Simulation summary

(101) surface of α-cristobalite SiO2 with 4.9 Q³ silanols/nm², band of the symmetric O-C stretch of CH bonded to two O (mixed with the bend of CH bonded to two O; one mode per cell) at the reacting site after the step O-HfCl3* + HCOOH → O-HfCl2(O2CH)* + HCl (earlier: HfCl4 binds at O-H and loses Cl as HCl), 1.6 nm² cell
functional: rev-vdW-DF2
remark: not checked against measurements; the product may have lower forms
per-cell infrared absorption intensity for light polarized normal to the surface: 20 km/mol

Mo(110), with half a layer of O in threefold hollows (2×1), band of the in-plane vibration of H bonded to three Mo (mixed with the up-and-down vibration of H bonded to three Mo; the higher in wavenumber of 2 such; one mode per cell) at the reacting site after the step NH3 → NH2* + H* (NH3 dissociates at a bond to H), 1.1 nm² cell
functional: DFT (PBEsol)
remark: not checked against measurements; the product may have lower forms
per-cell infrared absorption intensity for light polarized normal to the surface: 0.8 km/mol

amorphous InGaZnO4 with 6.9 OH/nm², band of the O-H stretch of OH bonded to Ga and In (mixed with the O-H stretch of OH bonded to two Zn; one mode per cell) at the reacting site after the step O-H* + O-SiH3* → (O)2SiH2* + H2 (earlier: SiH3(NiPr2) binds at O-H and loses NiPr2 as HNiPr2), 1.2 nm² cell
functional: rev-vdW-DF2
remark: not checked against measurements; one small patch, and a learned potential made the glass; the product may have lower forms
per-cell infrared absorption intensity for light polarized normal to the surface: 2.9 km/mol

otherwise H-saturated Si(110) surface, band of the scissor of AsH2 bonded to Ge (one mode per cell) at the reacting site after the step AsH3(g) → AsH2* + H* (at two bonded surface atoms (bare Ge and bare Ge)), 1.3 nm² cell
functional: DFT (PBEsol)
remark: not checked against measurements; the product may have lower forms; rough, from few k-points
integrated IR absorption intensity per cell, summed over both in-plane polarisations: 32 km/mol

amorphous Al2O3 with 7.2 OH per nm², band of the O-H stretch of OH bonded to two Al (the lower in wavenumber of 2 such; one mode per cell), 1.1 nm² cell
functional: DFT (PBEsol)
remark: not checked against measurements; one small patch, and a learned potential made the glass
per-cell infrared absorption intensity for light polarized normal to the surface: 48 km/mol

stepped 4H-SiC(0001) (bilayer steps, H-covered), band of the bend of SiH bonded to three C (2 modes per cell) at the reacting site before the step H* + H* → H2(g) (at an atom of a step's edge and the lower terrace's nearest (C-H and Si-H); with very narrow terraces), 2.6 nm² cell
functional: DFT (PBEsol)
remark: not checked against measurements; less sure, as it couples to atoms that were held
per-cell infrared absorption intensity for light polarized normal to the surface: 0.1 km/mol

amorphous Si3N4 with 4.3 NH2 and 4.3 NH per nm², band of the N-H stretch of NH bonded to two Si (one mode per cell) at the reacting site before the step N-H* + Hf(NMe2)4 → N-Hf(NMe2)3* + HNMe2, 1.2 nm² cell
functional: rev-vdW-DF2
remark: not checked against measurements; one small patch, and a learned potential made the glass
per-cell infrared absorption intensity for light polarized normal to the surface: 3.7 km/mol

m-HfO2(-111) surface without adsorbates, band of the antisymmetric C-H stretch of CH3 bonded to N (the 2nd highest in wavenumber of 3 such; 2 modes per cell) at the reacting site after the step SiMe2(NMe2)2 → SiMe2(NMe2)* + NMe2*, 1.3 nm² cell
functional: r²SCAN+rVV10
remark: not checked against measurements; the product may have lower forms
per-cell infrared absorption intensity for light polarized normal to the surface: 21 km/mol

H2S/zb-ZnS(110) (one molecule per top-layer Zn, 1/3 dissociated into SH and H), band of the bend of SH bonded to Hf and Zn (the 2nd highest in wavenumber of 4 such; one mode per cell) at the reacting site after the step S-H* + HfCl4 → S-HfCl3* + HCl, 1.2 nm² cell
functional: DFT (PBEsol)
remark: not checked against measurements; the product may have lower forms
per-cell infrared absorption intensity for light polarized normal to the surface: 1.6 km/mol

bare Ru(0001) surface, band of the Ru-C stretch of C bonded to Ni, O and Ru (mixed with the motion of the slab's own bonds; skeletal bend at Ni bonded to three C and three Ru; 2 modes per cell) at the reacting site after the step Ni(CO)4 → Ni(CO)3* + CO*, 1.0 nm² cell
functional: rev-vdW-DF2
remark: not checked against measurements; the product may have lower forms
per-cell infrared absorption intensity for light polarized normal to the surface: 0.9 km/mol

bare Rh(111), band of the antisymmetric C-H stretch of CH3 bonded to N (2 modes per cell) at the reacting site before the step NMe2* + H* → HNMe2 (earlier: HNMe2 dissociates at a bond to H), 1.0 nm² cell
functional: DFT (PBEsol)
remark: not checked against measurements
per-cell infrared absorption intensity for light polarized normal to the surface: 0.0 km/mol

GaAs(110), with one OH on each top Ga and one H on each top As, band of the antisymmetric Mo-O stretch of O bonded to Mo (one mode per cell) at the reacting site after the step O-H* + MoO2Cl2 → O-MoO2Cl* + HCl, 1.4 nm² cell
functional: rev-vdW-DF2
remark: not checked against measurements; the product may have lower forms
per-cell infrared absorption intensity for light polarized normal to the surface: 0.8 km/mol